Crystal	Symmetry	System	Theory	Remark	Result
polar orthorhombic Hf₀.₅Zr₀.₅O₂ with Ge substituting for 6.25% of the cations	-	(001) growth plane, 0% biaxial strain, disorder represented by a single quasi-random Hf₁₅Zr₁₅Ge₂O₆₄ supercell	r2SCAN+rVV10	not checked against measurements	calculated band gap (counting any defect levels) 4.40 eV
oxidative attack of aqueous HO₂⁻ on the Si–Sn bond of the SiF₃–SnH₃ cluster model of SiGeSn	-	extra explicit H2O: 3, etchant: 1 mol/L, reaction type: multistep oxidation	ωB97M-V/SMD//B3LYP-D4	this method missed its lab check	Gibbs energy of the seventh intermediate relative to the separated reactants (adduct, 25 °C) -58.6 kJ/mol; Gibbs energy of the eighth transition state relative to the separated reactants (Sn-O forms, Si-Sn breaks and O-O breaks, 25 °C) -16.5 kJ/mol; Gibbs energy of the product complex relative to the separated reactants (25 °C) -526.4 kJ/mol
Gd,Ga-codoped polar orthorhombic (Pca2_1) ZrO₂ with Gd on 6.25% and Ga on 6.25% of the cation sites and compensating vacancies on 3.12% of the O sites	-	σ = 0, single SQS configuration, Zr₂₈Gd₂Ga₂O₆₂	HSE06 on r2SCAN+rVV10 geometries	not checked against measurements; 4f levels left out	calculated band gap (counting any defect levels) 5.11 eV
clean TiN(100)	-	MoCl5 adsorbed on a full inhibitor layer of acetylacetone (enol) (bound by Hacac → C5H7O2* + ½ H2; 3.4 per nm²), A = 1.78 nm² per cell	optB88-vdW//r2SCAN+rVV10	not checked against measurements; the adsorbed precursor is ionized, so this holds only at about one per cell	molecular adsorption energy (negative if bound) -2.14 eV
otherwise H-covered Si(001)-2×1	-	reaction BCl3(g) → BCl2* + Cl* (dissociative adsorption) at the two atoms of one dimer (bare Ge and bare Ge), 2.36 nm² cell	RPBE//r2SCAN+rVV10	not checked against measurements	reaction energy (from the separated reactants to the product) -0.73 eV
P_S point defect in suspended monolayer GaS	-	-	hybrid DFT (HSE06)	a charge is only barely stable	most stable charge with Fermi level in mid gap -1 e; highest stable charge 1 e; lowest stable charge -1 e
the aqueous reaction NH3 + Zn(OH)(OZn(OH)(H2O)2)(H2O)2 → Zn(OH)(NH2)(H2O)2 + Zn(OH)2(H2O)2	-	undissociated molecules at 1 mol/L in pure water, no explicit solvent	PBE0-D3(BJ)/SMD//B3LYP-D4	checked against only a few measurements	Gibbs energy of reaction at 25 °C 28.4 kJ/mol
wurtzite AlN	P6₃mc, no. 186	Cl incorporated on the N sublattice (ClN), charge -1, spin 1/2, about Cs symmetry, nucleus: Al with 4 N at 1.87 to 1.90 Å, 5.22 Å from the atom with the most spin, mean of 2 alike	DD-PBE0 on HSE06 geometries	-	net spin on the atom (in its Voronoi cell) 0.003 electrons
freestanding Hf₀.₅Zr₀.₅O₂ membrane with (111) faces and 4 cation layers, derived from the polar oIII polymorph (Pca2_1)	-	spontaneous polarization along c, Hf/Zr/Hf/Zr plane sequence, 1 OH⁻/45 Å² added to the + face, 1 H⁺/45 Å² to the − face	r2SCAN+rVV10	not checked against measurements	effective coordination number in cation layer 1 (counted from the polarization's positive face) 6.0; effective coordination number in cation layer 2 (counted from the polarization's positive face) 6.7; effective coordination number in cation layer 3 (counted from the polarization's positive face) 6.8; effective coordination number in cation layer 4 (counted from the polarization's positive face) 5.9
the gas-phase dissociative ionization e⁻ + CuCl(NH3) → CuCl + NH3⁺ + 2 e⁻	-	-	PBE0-D3(BJ)//ωB97X-D3(BJ)	not checked against measurements	thermochemical threshold energy at 0 K 11.80 eV
surface reaction SiCl₃OC(CH₃)(CHC(CH₃)(O))(ads) → acac(ads) + SiCl₃(ads) on IrSi(011) with Si termination (lattice parameters b < a < c)	-	acac: acetylacetonate	optB88-vdW//rev-vdW-DF2	the same calculation in rev-vdW-DF2 missed its lab check	energy of the transition state relative to the gas-phase reactant -0.51 eV
bare TiN(100) versus amorphous SiO₂ with 4.1 OH per nm²	-	initial uptake of Mo(C6H6)2 after the inhibitor (dimethylamino)trimethylsilane (100 Pa; a layer with a one-molecule gap in each cell wherever it stays), P_prec = 10 Pa	transition-state theory on rev-vdW-DF2//r2SCAN+rVV10 (no better than guessing on published processes)	this method missed its lab check on sticking probabilities; first steps on ideal surfaces, not a film's selectivity; one patch of a glass that a learned potential made; the slab has a lower form; this approach missed its lab check on selectivity; uptake on SiO2 is rough	log10 of the uptake rate on TiN(100) over that on SiO2 (150 °C) 14.1
W(110) (clean surface)	-	reaction [S]* + Ta(NMe2)5 → NMe2* + [S]Ta(NMe2)4* (Ta(NMe2)5 = pentakis(dimethylamido)tantalum) at a full inhibitor layer of butanethiol (bound by BuSH → C4H9* + S* + ½ H2; 2.7 per nm²), less one molecule per cell,, A = 1.48 nm² per cell	rev-vdW-DF2//r2SCAN+rVV10	not checked against measurements; the separated products may be too high	reaction energy (from the separated reactants to the separated products) 2.60 eV
α-cristobalite SiO2(101) with 4.9 single silanols per nm²	-	etch step (*NH)(*O)2SiF + HF(g) + NH3(g) → (*NH)(*O)SiF2 + *OH + NH3(g) (HF breaking the Si-O back bond, with NH3 as the proton's relay; NH in place of one of the site's O neighbours), 1.63 nm² cell	r2SCAN+rVV10	-	length of the new Si-F bond in the product 1.58 Å; length of the new O-H bond in the product 0.97 Å
Cu_Mo defect 3.0 Å below the Mo(100) surface	-	-	r2SCAN+rVV10 on rescaled rev-vdW-DF2 geometries	the same calculation in rev-vdW-DF2 missed its lab check on pure metals	substitution energy (Cu taken from solid Cu, Mo returned to solid Mo) 1.20 eV; segregation energy (from the like site 4.6 Å deep, negative if this site is favored) -0.20 eV
gas-phase reaction InH2F → InH + HF	-	-	CCSD(T)//PBE0-D3(BJ)	not checked against measurements	reaction enthalpy at 298 K 62.9 kJ/mol
an extra Ir atom in amorphous HfSiO4	-	charge +1, mean over cells	DFT (r2SCAN)	a learned potential made the glass	Bader charge of Ir (at the transition state of migration) 0.53 e; net spin moment (at the transition state of migration) 0 μB; distance from Ir to its nearest atom (at the transition state of migration) 2.00 Å; strain energy of the glass (at the transition state of migration) 2.17 eV
amorphous InGaZnO₄ with a low mass density of 4.75 g cm⁻³	-	O atom (bonded to 1 In and 2 Ga at 1.85 to 2.23 Å), pristine, quenched model 7	LAK on r2SCAN geometries	such values missed their lab check; a learned potential made the glass	quadrupole coupling C_Q of ¹⁷O 4.71 MHz
dangling bond of Ge3≡Ge• type near the Ge(001)/GeO₂ interface	-	1.5 Å into the Ge from interface 2, total charge 0, reaction: Ge• + H2O → Ge-OH + H	LC-ωPBE	one path at one site in one model; the released atom ends up bonded, not free; an end point may not be fully relaxed; the path dips below its end; not checked against measurements	energy of the final state relative to the neutral dangling bond alone and H2O in the gas 1.03 eV
atomic F adsorbed on a free monolayer of h-BN	-	adsorbate density 0.74 nm^-2	HSE06-D3//r2SCAN+rVV10	not checked against measurements; the gap nearly closes, so it's sensitive to the cell and method	adsorption energy (negative if bound) -1.17 eV; adsorption energy (against half a free F2 molecule) -0.39 eV
gaseous MoBr(CO)4⁻	-	singlet, anion of: bromotetracarbonylmolybdenum	ωB97X-D3(BJ)	-	zero-point energy 0.925 eV
gaseous Sn(OAc)2⁻	-	doublet, rearranged, anion of: bis(acetato)tin	ωB97X-D3(BJ)	-	Hirshfeld charge on the Sn atom 0.06 e; Hirshfeld spin population on the Sn atom 0.88
O vacancy near the o-Hf₀.₅Zr₀.₅O₂(100)/a-SiO₂ interface	-	layer: amorphous SiO₂, distance from interface 1: 5.7 Å, bonded atoms: 2 Si	hybrid DFT (HSE06)	one site in one model; includes a wider rearrangement of the stack; not converged with the cell's size; this method missed its lab check; includes rebonding	mass-weighted displacement ΔQ between the charge states (+2/0) 21.4 amu^½ Å
polar orthorhombic (Pca21) HfO₂ with La on 6.25% of the cation sites and W on 3.12% of the cation sites	-	zero pressure, single Hf₂₉La₂WO₆₄ SQS realization, uniform (no nucleation or domain walls) switching through the tetragonal phase	DFT (PBEsol)	the same calculation in r2SCAN+rVV10 missed its lab check; real films switch at far lower fields	intrinsic coercive field from the path's steepest slope (forward) 11.8 MV/cm; intrinsic coercive field from the path's steepest slope (backward) 13.4 MV/cm